Calculated properties

Q: What does HISS give for O interstitial close to the Si(111)/SiO2 interface (depth 0.6 Å in Si (interface 1), bonded to 2 Si in charge state 0 and to 2 Si in charge state -2) (remark: one site in one model; one charge is only metastable; its depth differs with its charge; the same calculation in HSE06 missed its lab check)?
A: The transition level above valence band of Si (0/-2) is 2.83 eV.